Calculated properties

WO3 [Pm-3m] by PBE+SOC => computed direct gap Eg,dir 1.408 eV [experiment: WO3 (P21/c): smallest direct gap = 3.5 eV (direct optical gap, photoelectrochemical)]
orthorhombic Ho5Mn2B2C5 [Cmmm, no. 65] by DFT-PBE => formation energy -0.21 eV/atom